amorphous oxide of In and Zn in the atomic ratio 2:1, 96 O atoms, no defects, quench #4; r²SCAN with semicore states (remark: such values missed their lab check; a learned potential made the glass); mean size of the quadrupole coupling C_Q of ¹⁷O (over all): 2.76 MHz; mean size of the quadrupole coupling C_Q of ¹⁷O (over the 24 bonded to 3 metals): 4.32 MHz; mean size of the quadrupole coupling C_Q of ¹⁷O (over the 68 bonded to 4 metals): 2.26 MHz; mean size of the quadrupole coupling C_Q of ¹⁷O (over the 4 bonded to 5 metals): 1.77 MHz
amorphous In-Ga-Zn-O (In:Ga:Zn = 2:1:2), 91 O atoms, no defects, quench #5; LAK on r²SCAN geometries (remark: such values missed their lab check; a learned potential made the glass); mean size of the quadrupole coupling C_Q of ¹⁷O (over all): 3.20 MHz; mean size of the quadrupole coupling C_Q of ¹⁷O (over the 38 bonded to 3 metals): 4.23 MHz; mean size of the quadrupole coupling C_Q of ¹⁷O (over the 53 bonded to 4 metals): 2.46 MHz
amorphous oxide of In and Zn in the atomic ratio 1:2, 84 O atoms, no defects, quench #4; r²SCAN with semicore states (remark: such values missed their lab check; a learned potential made the glass); mean size of the quadrupole coupling C_Q of ¹⁷O (over all): 2.63 MHz; mean size of the quadrupole coupling C_Q of ¹⁷O (over the 12 bonded to 3 metals): 3.89 MHz; mean size of the quadrupole coupling C_Q of ¹⁷O (over the 68 bonded to 4 metals): 2.40 MHz; mean size of the quadrupole coupling C_Q of ¹⁷O (over the 4 bonded to 5 metals): 2.63 MHz
amorphous oxide of Ga and Zn in the atomic ratio 2:1, 96 O atoms, no defects, quench #5; LAK on r²SCAN geometries (remark: such values missed their lab check; a learned potential made the glass); mean size of the quadrupole coupling C_Q of ¹⁷O (over all): 4.33 MHz; mean size of the quadrupole coupling C_Q of ¹⁷O (over the 76 bonded to 3 metals): 4.73 MHz; mean size of the quadrupole coupling C_Q of ¹⁷O (over the 20 bonded to 4 metals): 2.78 MHz
amorphous oxide of Ga and Zn in the atomic ratio 5:1, 102 O atoms, no defects, quench #3; LAK on r²SCAN geometries (remark: such values missed their lab check; a learned potential made the glass); mean size of the quadrupole coupling C_Q of ¹⁷O (over all): 4.58 MHz; mean size of the quadrupole coupling C_Q of ¹⁷O (over the 3 bonded to 2 metals): 4.80 MHz; mean size of the quadrupole coupling C_Q of ¹⁷O (over the 84 bonded to 3 metals): 4.86 MHz; mean size of the quadrupole coupling C_Q of ¹⁷O (over the 15 bonded to 4 metals): 2.96 MHz
amorphous In-Ga-Zn-O (In:Ga:Zn = 2:1:3), 90 O atoms, no defects, quench #6; r²SCAN with semicore states (remark: such values missed their lab check; a learned potential made the glass); mean size of the quadrupole coupling C_Q of ¹⁷O (over all): 3.06 MHz; mean size of the quadrupole coupling C_Q of ¹⁷O (over the 22 bonded to 3 metals): 4.63 MHz; mean size of the quadrupole coupling C_Q of ¹⁷O (over the 65 bonded to 4 metals): 2.58 MHz; mean size of the quadrupole coupling C_Q of ¹⁷O (over the 3 bonded to 5 metals): 1.85 MHz